Computed values

Q: What does MACE-MPA-0+D3(BJ) (machine-learned potential) give for HfSnSe2S2 (space group Cm)?
A: The ΔH_f is -1.00 eV per atom.

Task: estimate the PBE result for Cl substituting for S (site 3 of 3) in monoclinic Ga2S3 (space group Cc) (1 in 18).
Answer: cell length a 11.51 Å, b 6.620 Å, length of lattice vector c 7.148 Å, avg. dopant–NN distance (2 neighbors) 2.375 Å and ΔV/V (per-atom volumes) 2.173 %

Task: estimate the PBE result for the (11-20) facet of Pb2SeTe (space group R-3m) (t_film = 9.0 Å).
Answer: ionization potential (IP) 4.79 eV

Q: What does r2SCAN give for Cl on the O site (ClO) (site 2 of 3) in chromic anhydride (space group Ama2) (1 out of 24) (remark: doubtful: it includes the strain energy of another functional's geometry)?
A: The ΔE_sub is 0.40 eV.

Q: What does HSE06 give for CdZn3S3Se (space group R3m)?
A: The calculated band-gap energy is 2.62 eV.

Task: estimate the PBE result for a neutral O vacancy (site 4 of 8) in Ti3GeO8 (space group Cm) (36-atom cell).
Answer: calculated largest energy gap near the Fermi level 1.437 eV and calculated ε(lowest unoccupied) − ε(highest occupied) 1.437 eV

Task: estimate the MACE-MPA-0 (machine-learned potential) result for a neutral In antisite on the Al site (InAl) in InAlO3 (space group P63/mmc) (30-site supercell, all Δμ = 0 relative to the elemental phases).
Answer: energy of formation 3.89 eV

Q: What does PBEsol give for the (110) facet of HfTiSe4 (space group I41/amd) (t_film = 6.2 Å)?
A: The CBM depth below vacuum is 5.11 eV.